Simulation summary

[RPBE//r²SCAN+rVV10] bare Mo(110), pyrrole adsorbed, 1.12 nm² cell (remark: not checked against measurements): non-dissociative adsorption energy (negative if bound) = -0.87 eV
[optB88-vdW//r²SCAN+rVV10] amorphous SiO2 film surface with an areal OH density of 4.1/nm², reaction Ru(acac)2(CO)2 → Ru(acac)2(CO)* + CO (Ru(acac)2(CO)2 = bis(acetylacetonato)dicarbonylruthenium) at a full inhibitor layer of acetic acid (bound by AcOH + OH* → C2H3O2* + H2O; 3.4 per nm²), simulation cell cross-section 1.45 nm² (remark: not checked against measurements; an unconfirmed saddle; one patch of a glass that a learned potential made; the slab has a lower form): energy of the transition state with respect to the separated reactants = 0.75 eV, change in transition-state energy due to the inhibitor (inhibited − uninhibited, most favorable site on each) = 0.29 eV
[HSE06] InGaZnO4 (P2/m, no. 10), Ga-N pair (Ga_{Zn}–N_{O}), Ga and Zn ordered in rows, charge +1, spin 1/2, on the O site with 2 Ga and 2 Zn at a mean 2.03 Å, about Cs symmetry, nucleus: O with 1 Ga at 1.91 Å and 3 In at 2.20 to 2.21 Å, 2.8 Å from the atom with the most spin: p-orbital spin population in the atom's PAW sphere = 0.024 electrons
[DLPNO-CCSD(T)/CBS//B3LYP-D4 plus ωB97M-V/SMD solvation] reaction H2O + Hf(OH)3(NH2) → NH3 + Hf(OH)4 in aqueous solution, 1 M undissociated species in pure water, implicit solvent only (remark: checked against only a few measurements): free energy of reaction ΔG_r (T = 25 °C) = -64.4 kJ/mol
[r²SCAN] bixbyite In2O3, substitutional Ni impurity at the In site, 6-fold O-coordinated In site, mean distance 2.18 Å, total magnetic moment 1 μB for q = 0 and 2 μB for q = -1 (remark: such energies were too low in their lab check): E_abs for electron photoemission to the conduction band from q = -1 (vertical) = 1.20 eV
[LAK on r²SCAN geometries] In-Ga-O in the amorphous phase (In:Ga at. ratio 1:5), O atom (bonded to 3 Ga; 2.53 Å from the defect) at an O vacancy holding two H (charge 0; as two H on metals; the missing O was bonded to 3 Ga; nearest metals Ga at 2.0 Å, Ga at 2.0 Å, Ga at 2.5 Å, Ga at 3.2 Å and Ga at 3.6 Å) (remark: such values missed their lab check; a learned potential made the glass): ¹⁷O quadrupole coupling constant (C_Q) = 4.98 MHz
[DD-PBE0 on HSE06 geometries] monoclinic ZrO2 (P21/c, no. 14), oxygen divacancy (V_{O}–V_{O}), charge +1, spin 1/2, on the O site with 4 Zr at a mean 2.21 Å and the O site with 3 Zr at a mean 2.09 Å, about C1 symmetry, nucleus: O with 4 Zr at 2.14 to 2.30 Å, 6.09 Å from the atom with the most spin: isotropic ¹⁷O hyperfine constant A_iso = -12.4 MHz, A_dip(¹⁷O) (A∥ = A_iso + 2A_dip) = -1.37 MHz, ¹⁷O quadrupolar coupling constant C_Q = -1.00 MHz, atomic spin population (Voronoi partitioning) = 0.010 electrons
[HSE06-D3(BJ)//r²SCAN+rVV10] amorphous Al2O3 film surface with an areal OH density of 7.2/nm², reaction [C4H12NSi]* + Mo(cht)(CO)3 → [C4H12NSi]Mo(cht)(CO)2* + CO (Mo(cht)(CO)3 = tricarbonyl(cycloheptatriene)molybdenum) at a full inhibitor layer of bis(dimethylamino)dimethylsilane (bound by SiMe2(NMe2)2 + H* → SiC4H12N* + C2H7N; 1.8 per nm²), less one molecule per cell,, simulation cell cross-section 1.11 nm² (remark: not checked against measurements; one patch of a glass that a learned potential made; the slab has a lower form): overall reaction energy, separated reactants to separated products = 0.58 eV
[rev-vdW-DF2] the sublimation Cu4(C3F5O2)4(s) → Cu4(C3F5O2)4(g) (C3F5O2 has SMILES O=C([O-])C(F)(F)C(F)(F)F), molecular crystal, space group P-1, 2 formula units per primitive cell, an ordered model of a disordered crystal (remark: this method missed its lab check on differences between like compounds; probably too high, as the crystal has no thermal expansion or disorder; the crystal's bond lengths may be wrong, to judge by measurements; a very soft mode may overstate the entropy and pressure): S_gas − S_solid at 298 K and 1 bar = 301 J/(mol K)
[PBEsol] clean GaN(10-10), band of the Ga-O stretch of OH bonded to Ga (one mode per cell) at the reacting site after the step H2O(g) → OH* + H* (at two bonded surface atoms (bare Ga and bare N)), supercell cross-section 1.3 nm² (remark: not checked against measurements; the product may have lower forms): out-of-plane IR intensity per cell = 27 km/mol
[HSE06] t-ZrO2 (space group P42/nmc) with 3.12% Sn on cation sites and 3.12% uncompensated V_O per O site, 0 GPa, Zr31SnO62 quasirandom supercell, single configuration (remark: not checked against measurements): calculated band gap (counting any defect levels) = 2.32 eV
[r²SCAN-D4/SMD//B3LYP-D4] the aqueous oxidation of the Ga-P bond of Ga(OH)2(H2O)-PH2 (a cluster model of GaP) by H2O2, 3 further explicit waters, etchant at 1 mol/L, multistep oxidation (remark: this method missed its lab check; in ωB97M-V/SMD it lies below a neighboring minimum, so is no barrier from that side; includes the metal's uptake of water; the metal may hold too few waters): Gibbs energy ΔG of the Ga–P bond-breaking transition state TS3 at 25 °C referenced to infinitely separated reactants = -316.0 kJ/mol